gallium(III) nitride (GaN), Be–B complex (Be_Ga–B_Ga) by r2SCAN meta-GGA => lowest energy found relative to the nearest pair (charge -1, 4.5 Å apart) -0.08 eV
MgNb3O8 in Cm by r2SCAN meta-GGA => nearest neighbours (Nb–O) 1.76 Å, nearest neighbours (Mg–O) 1.97 Å
HfS3Sn in Pnma, Sn-on-Hf antisite (Sn_Hf), optimal growth conditions for forming the defect by r2SCAN+rVV10 with HSE06 band edges => formation energy with Fermi level in mid gap 0.33 eV
bytízite (Cu3SbSe3), Sb-site Sn (Sn_Sb) by r2SCAN with HSE06 band edges => transition level above valence band (0/-1) 0.03 eV, transition level below conduction band (0/-1) 1.29 eV
zinc metagermanate ilmenite, vacant O site (Va_O) by r2SCAN with HSE06 band edges (remark: further charges may be stable) => emission width at 300 K (hole capture at charge 0) 0.68 eV
Ag4P2S7 in C2/c, Ag-site Sr (Sr_Ag), 8f position, fractional coordinates 0.04, 0.22, 0.05, synthesis conditions most favouring the defect by r2SCAN with HSE06 band edges => formation energy with Fermi level at valence band top (charge +1) 0.21 eV, formation energy with Fermi level at valence band top (charge 0) 2.05 eV, formation energy with Fermi level at valence band top (charge -1) 3.52 eV
BaSn3(10-11) slab in P6_3/mmc, terminated by 2 Sn over Ba by r2SCAN meta-GGA => work function 3.72 eV
ThNI in P4/nmm, Te on I's site by HSE06 hybrid DFT => transition level above valence band (+3/0) 0.72 eV, transition level below conduction band (+3/0) 3.00 eV, transition level above valence band (0/-1) 1.01 eV, transition level below conduction band (0/-1) 2.70 eV
BeSeO3·H2O in P2_12_12_1, Be-site Mg (Mg_Be), optimal growth conditions for forming the defect by r2SCAN with HSE06 band edges (remark: further charges may be stable) => formation energy with Fermi level at valence band top (charge 0) 0.71 eV
VO in Pmmn, (121) surface, ending in VO over VO, from the bulk band edges by HSE06 hybrid DFT => ionization energy 3.07 eV
K2MnP2S6(011) slab in P2_1/c, terminated by KS2 over K by r2SCAN+rVV10 => outer atoms move out from slab middle (S) 0.06 Å, outer atoms move out from slab middle (K) -0.25 Å
Sc2Se2S in C2/m, neutral S vacancy, S-rich by r2SCAN meta-GGA => unrelaxed formation energy 4.49 eV, change of net moment 0.0 μB